{"formula": "HgPbP₁₄", "sg": "Pnma", "xc": "r2SCAN meta-GGA", "electrons per atom (filled shells, P 3p)": 3.4, "band centre from the valence band top (filled shells, P 3p) [eV]": -3.83}
{"formula": "Hf2Rh3Sn", "sg": "P-3m1", "xc": "r2SCAN meta-GGA", "electrons per atom (filled shells, Hf 5d)": 2.8, "band centre from the Fermi level (filled shells, Hf 5d) [eV]": -3.38, "electrons per atom (filled shells, Rh 4d)": 8.4, "band centre from the Fermi level (filled shells, Rh 4d) [eV]": -3.12, "electrons per atom (filled shells, Sn 5s)": 1.3, "band centre from the Fermi level (filled shells, Sn 5s) [eV]": -8.64}